First-principles data

Within r2SCAN+rVV10, In(SeH)Se [Cc] is found to have a V$_{zz}$(In) of -10.3 ×10²¹ V/m², an electric field gradient asymmetry η at the indium nucleus of 0.13, an abs(C$_{Q}$) for In of 193 MHz, a frequency of the uppermost In NQR line of 32.1 MHz, a V$_{zz}$(H) of 1.54 ×10²¹ V/m² and an electric field gradient asymmetry η at the hydrogen nucleus of 0.12.

Within r²SCAN, AgGaAl6 [P4/mmm] is found to have a plasma frequency ω$_{p}$ of 9.83 eV, a root mean square (RMS) electron velocity on the Fermi surface of 12.6 ×10⁵ m/s, a figure of merit ρ$_{0λ}$ of 6.71 ×10⁻¹⁶ Ω m², a smallest intraband plasma frequency of 9.29 eV, an ω$_{p}$,max of 10.09 eV and a ρλ along the most favorable axis of 6.39 ×10⁻¹⁶ Ω m².